Simulation summary

6-cation-layer rutile (P42/mnm) TiO₂(100) slab in vacuum, 2×2 supercell, 5 HF adsorbed on each surface per 54 Å² cell by LDA on r2SCAN+rVV10 geometries (remark: not checked against measurements; these methods wrongly put other TiO2 phases below rutile) -> energy relative to the bulk rutile (P42/mnm) phase and free HF at 0 K -340.5 meV per cation